Calculated properties

Within DFT-r2SCAN, Sr2TiNbO6 (P4/mmm) (+0.8% uniaxial strain along [110]) is found to have a unit-cell parameter a of 3.992 angstrom, a length of lattice vector c of 7.944 angstrom, a mass density of 5.405 g/cm3, an average nearest-neighbor distance of 2.137 angstrom, a minimum distance from Sr to its nearest neighbors of 2.734 angstrom and a longest Sr bond length in the first coordination shell of 2.900 angstrom.
Within PET-OMat-S+D3(BJ) (machine-learned potential), GaSe (P-6m2) (remark: without LO-TO splitting) is found to have a maximum zone-center phonon frequency (no LO-TO splitting) of 300 cm⁻¹. Measurements on GaSe (P-6m2) find a highest zone-centre phonon of 307.8 cm⁻¹ (ε, single crystal, 298 K, A1', highest Raman-active mode, Raman scattering).
Within HSEsol, trigonal Sr2CaO3 (P-3m1, No. 164) (biaxially strained by +2.4% in the (0001) plane) is found to have a theoretical smallest valence-to-conduction band gap at the same k-point of 4.953 eV.
Within r2SCAN+rVV10, hexagonal BiTaC2 (P63mc, No. 186) is found to have a volume per atom of 19 Å³ per atom.
orthorhombic CdZnSSe (Pmm2, No. 25) was studied in DFT-PBEsol (remark: doubtful), where its orientationally averaged electronic relative permittivity εr,∞ equals 7.084 and its orientationally averaged refractive index in the long-wavelength limit equals 2.662.
Within PBE+D3, cubic Ga3InSb4 (P-43m, No. 215) is found to have a ΔHf of -0.2 eV per atom.
Y4Sb2Te3 (P-43m) was studied in DFT-r2SCAN (remark: doubtful: it includes the strain energy of another functional's geometry), where its ΔHf equals -1.0 eV per atom.
Ru3RhAl4 (P4/mmm) (P4/mmm order with 50% unlike pairs) was studied in MACE-MPA-0 (machine-learned potential), where its volume per atom equals 14 Å³ per atom.
hexagonal WMoSe2Te2 (P-6m2, No. 187) (-2.25% biaxial (0001) strain at constant perpendicular cell length) was studied in DFT-HSE06, where its theoretical VBM–CBM gap equals 0.8 eV.
Within LDA (VWN), orthorhombic MnFePtNi (Pmmm, No. 47) is found to have a magnetization M of 1.7 μB/atom.
Within DFT-r2SCAN, tetragonal GaAl2PAs2 (I-4m2, No. 119) (+3% biaxial (001) strain at constant perpendicular cell length) is found to have a strain energy of 21.11 meV per atom and an average in-plane stress (σxx + σyy)/2 (tensile > 0) of 4.852 GPa.
rhombohedral MgZn5Se6 (R3, No. 146) was studied in DFT-PBEsol, where its volume per atom equals 23 Å³ per atom.